[r²SCAN, quasi-harmonic to first order] Ca₆GeO₈ in Fm3̄m, cubic: direction-averaged linear expansion coefficient α_L(300 K) computed with the r2SCAN functional = 10.3 ppm/°C, mean α_L (r²SCAN, 300–1000 K) = 11.7 ppm/°C, thermodynamic Gruneisen parameter γ_th at T = 300 K from the r2SCAN meta-GGA = 1.43, r2SCAN thermal pressure coefficient at 300 K = 3.47 MPa/K
[r²SCAN, quasi-harmonic to first order] rock-salt HfN in Fm-3m: direction-averaged linear expansion coefficient α_L(300 K) computed with the r2SCAN functional = 6.9 ppm/°C, mean α_L (r²SCAN, 300–1000 K) = 8.0 ppm/°C, thermodynamic Gruneisen parameter γ_th at T = 300 K from the r2SCAN meta-GGA = 1.97, r2SCAN thermal pressure coefficient at 300 K = 5.70 MPa/K [observed: linear thermal expansion coefficient = 6.9 10⁻⁶/K (293 to 1373 K, porosity 3.1%)]
[r²SCAN, quasi-harmonic to first order] GaMgY in P6̄2m, hexagonal: direction-averaged linear expansion coefficient α_L(300 K) computed with the r2SCAN functional = 13.1 ppm/°C, mean α_L (r²SCAN, 300–1000 K) = 13.8 ppm/°C, thermodynamic Gruneisen parameter γ_th at T = 300 K from the r2SCAN meta-GGA = 1.43, r2SCAN thermal pressure coefficient at 300 K = 2.49 MPa/K
[r²SCAN, quasi-harmonic to first order] Zr₃O in R32, rhombohedral: direction-averaged linear expansion coefficient α_L(300 K) computed with the r2SCAN functional = 7.1 ppm/°C, mean α_L (r²SCAN, 300–1000 K) = 7.9 ppm/°C, thermodynamic Gruneisen parameter γ_th at T = 300 K from the r2SCAN meta-GGA = 1.41, r2SCAN thermal pressure coefficient at 300 K = 2.93 MPa/K